Computed values

crystal & system & theory & remark & result \\
\hline
S on N's site with added H near the interface of SiO2 on the polar faces of GaN & 3.9 Å deep in GaN, interface 1, Ga-face (0001) GaN/SiO2 & HSE06 hybrid DFT & one site in one model; a metastable level; this method missed its lab check & defect transition level (+1/0) above E_V of GaN 1.99 eV \\
V_N near the Al2O3/GaN(0001) interface & 1.5 Å deep in GaN, interface 1, Ga-face (0001) GaN/Al2O3 & HISS & one site in one model; a metastable level in HSE06; the defect moves or rebonds away from this site; includes a wider rearrangement of the stack; the same calculation in HSE06 missed its lab check & defect transition level (+3/+2) above E_V of GaN 3.17 eV \\
O_i near the HfO2/GaN(0001) interface & 3.3 Å into the GaN from interface 1, the Ga face, (0001), of GaN against HfO2, bonded to 4 Ga at charge +2, bonded to 2 Ga + 1 N at charge 0 & r2SCAN meta-GGA & one site in one model; includes a wider rearrangement of the stack; the defect moves or rebonds away from this site; the same calculation in HSE06 missed its lab check & defect transition level (+2/+1) above E_V of GaN 0.92 eV; defect transition level (+1/0) above E_V of GaN 0.95 eV \\
C on Ga's site with added H near the interface of Si3N4 on the polar faces of GaN & 0.5 Å into the GaN from interface 1, the Ga face, (0001), of GaN against Si3N4 & r2SCAN meta-GGA & one site in one model; one charge is only metastable; includes a wider rearrangement of the stack; the same calculation in HSE06 missed its lab check & defect transition level (0/-1) above E_V of GaN 2.79 eV; defect transition level (-1/-2) above E_V of GaN 2.93 eV \\
V_Ga near the interface of Al2SiO5 with the (0001) face of GaN & 3.5 Å deep in GaN, interface 1, Ga-face (0001) GaN/Al2SiO5 & HISS & one site in one model; a metastable level in HSE06; includes a wider rearrangement of the stack; the same calculation in HSE06 missed its lab check & defect transition level (+1/0) above E_V of GaN 2.52 eV \\
gallium vacancy in the vicinity of the interface between a pseudomorphic Al0.5Ga0.5N layer and GaN(0001) & interface 1: Ga-polar GaN(0001) against Al0.5Ga0.5N, site 6.2 Å into GaN with 4 N neighbours & HISS & one site in one model; a metastable level in HSE06; the defect moves or rebonds away from this site; a broken-symmetry spin state; the same calculation in HSE06 missed its lab check & defect transition level (+2/+1) above E_V of GaN 0.33 eV \\
O on N's site with added H near the interface of pseudomorphic Al0.25Ga0.75N on GaN(0001) & 4.2 Å into the GaN from interface 1, the Ga face, (0001), of GaN against Al0.25Ga0.75N & HISS & one site in one model; the passivant doesn't stay bonded at the defect; the same calculation in HSE06 missed its lab check & defect transition level (+2/0) above E_V of GaN 2.76 eV \\